Calculated properties

According to GAM, LiGeBiSe₃ in P3m1 has a volume of 27 Å³ per atom.
According to hybrid DFT (HSE06), Fe₄IrNiGe₂ in P4̄m2 has a computed band gap of 0.0 eV.
At the vdW-DF-cx level, Sn3ZnSe4 in R-3m shows a density of states within about 0.2 eV of the Fermi level of 0.086 states/eV per atom.
According to rev-vdW-DF2, Sb4S2TeSeCl4 in Cm (remark: doubtful: it relaxed to a cell whose proportions differ from the given one's by over 8%) has a formation energy of -0.6 eV per atom.
According to DFT (PBEsol), ScCu in Pm3̄m (same cell size and shape as ScAg) (remark: without LO-TO splitting) has a highest zone-center phonon of 138 cm⁻¹.
At the DFT (LDA) level, UFeAl in P6̄2m shows a magnetic moment of 0.0 μB per atom.
According to GLLB-SC, CuInSnTeSe₃ in P1 (uniaxial strain ∥ [010]: +2.4%) has a computed band gap of 1.1 eV.
According to HSE06+D3, GeIBr₂ in C2/m (under 3 GPa pressure) has an electron effective mass of 0.65 electron masses.